Computed values

When monoclinic HfS$_8$Sn$_2$Zr in C2/m is calculated with r²SCAN+D3(BJ), the formation energy is -1.18 eV per atom.
We ran PBEsol on orthorhombic AgCd$_2$GaO$_4$ in Pmn2$_1$ and found that its formation energy is -1.10 eV per atom.
When tetragonal B$_2$LaN$_2$Pt$_2$Y in P4mm is calculated with revTPSS, the formation energy is -1.15 eV per atom.
We ran PET-OMAD-S (machine-learned potential) on tetragonal GaMg$_5$Sn in P4/mmm and found that its formation energy is -0.13 eV per atom.
When W2NbVTe8 in Imm2 is calculated with rVV10, the formation energy is -0.13 eV per atom.
We ran r2SCAN on HfCu4Au in F-43m and found that its formation energy is -0.28 eV per atom.
When YHfPt4Si2 in P-6m2 is calculated with HSE06 (remark: doubtful: it includes the strain energy of another functional's geometry), the formation energy is -1.21 eV per atom.
We ran LDA on rhombohedral As$_2$Ga$_7$P$_3$Sb$_2$ in R3m (remark: doubtful: it includes the strain energy of another functional's geometry) and found that its formation energy is -0.24 eV per atom.
We ran RPA@r²SCAN on orthorhombic NaNbS$_3$ in Amm2 (remark: doubtful: it includes the strain energy of another functional's geometry) and found that its formation energy is -1.02 eV per atom.
When Mo2S3Se in Pm is calculated with HSE06 (remark: doubtful: it includes the strain energy of another functional's geometry), the formation energy is -0.72 eV per atom.
When K2Ti2O5 in C2/m is calculated with PBEsol, the formation energy is -2.74 eV per atom.
When triclinic Ag$_3$CuGe$_2$S$_4$Te$_2$ in P1 is calculated with MACE-MPA-0 (machine-learned potential), the formation energy is -0.21 eV per atom.